formula; case; functional; remark; result
reaction TiCpCl3* → TiCpCl2* + Cl* on Si-terminated C54-TiSi2(111) precovered with 7.3 CH3 per nm²; periodic surface cell of 1.36 square nanometres; harmonic transition-state theory on rev-vdW-DF2; "this method missed its lab check on clean surfaces' barriers; the barrier may be too high, as the path starts above the reactants' lowest state; the surface itself rearranges; counts from the reactant's rearranged layer; the top may be too high, as its layer is in a higher form than the reactant's; may include a further rebuilding of the surface; may be too fast, as any rise to the separated fragments isn't counted"; log10 of the reactive sticking probability at 300 °C, assuming no blocking by the layer -9.9
reaction SiH3N(CH3)2* → N(CH3)2* + SiH3* on Ni-terminated δ-Ni2Si(100) (axes b < a < c) precovered with 22.9 Ni per nm²; periodic surface cell of 1.05 square nanometres; harmonic transition-state theory on rev-vdW-DF2; "this method missed its lab check on clean surfaces' barriers; may be too fast, as any rise to the separated fragments isn't counted"; log₁₀ of the surface reaction probability per collision from the gas phase at 300 °C 0.0